{"compound": "LiNbO3-type zinc metastannate", "space_group": "R3c, #161", "method": "r2SCAN meta-GGA", "lattice dilation term of the bandgap temperature coefficient at room temperature [meV/K]": -0.18, "thermal-expansion term of the zero-point band-gap renormalisation [meV]": -54, "lattice-expansion term of the band-gap renormalisation at room temperature [meV]": -85}
{"compound": "Cu₃TaSe₂S₂", "space_group": "Cmm2, #35", "method": "r2SCAN meta-GGA", "highest thickness-shear piezoelectric coupling K² [%]": 1.4, "maximum effective transverse piezoelectric coefficient e_31,f [C m⁻²]": 0.15, "energy-harvesting figure of merit FOM_max [GPa]": 0.38}
{"compound": "Sr₄PdTi₃O₁₂", "space_group": "P-1, #2", "method": "HSE06 hybrid DFT", "clamped-ion dielectric permittivity ε(∞)": 5.74, "refractive index": 2.40, "optical anisotropy Δn": 0.013, "electronic zero-frequency reflectivity R(0)": 0.169, "electronic polarizability [Å³ per formula unit]": 34.9}
{"compound": "ordered ZnSe₀.₅S₀.₅", "space_group": "P-4m2, #115", "system": "600 K", "method": "r2SCAN meta-GGA", "frequency below which phonons contribute 50% of κ_L [cm-1]": 41, "frequency below which phonons contribute 90% of κ_L [cm-1]": 89}